Within DFT-PBE, a 2D sheet of germanium monosulfide (+1.2% biaxial strain in its plane) is found to have a mean electron mass of 0.37 m_e.
trigonal SnSi₅C₆ [P3m1] was studied in DFT-PBEsol, where its mean electron mass equals 0.45 m_e.
ScIn2AlO6 [R3] was studied in DFT-PBE, where its mean electron mass equals 0.31 m_e.
Within DFT-PBE, rhombohedral AlGaO₃ [R3c] (-1% biaxial strain in the (0001) plane) is found to have a mean electron mass of 0.35 m_e.
Within DFT-PBEsol, monoclinic GeSi₂N₄ [Pm] (-1.5% biaxial strain in the (001) plane) is found to have a mean electron mass of 0.43 m_e.
tetragonal SnTiPb₂O₆ [I4mm] was studied in revPBE, where its mean electron mass equals 0.33 m_e.
BiAlO3 [R3m] was studied in revPBE, where its mean electron mass equals 0.31 m_e.
WMoS3Se [Cm] (+1.5% biaxial strain in the (100) plane) was studied in PBE+D3(BJ), where its mean electron mass equals 0.59 m_e.
tetragonal Sn₃Pb₂BaO₉ [P4/mmm] was studied in DFT-PBEsol, where its mean electron mass equals 0.22 m_e.
triclinic Al₂In₂SbPAs₂ [P1] (P1 order with 67% unlike pairs) was studied in DFT-PBE, where its mean electron mass equals 0.05 m_e.
Within PBEsol+U, triclinic sodium manganese dioxide [P1̄] is found to have a mean electron mass of 1.48 m_e.
Within DFT-r2SCAN, orthorhombic HgCdH₃F [Amm2] is found to have a mean electron mass of 0.33 m_e.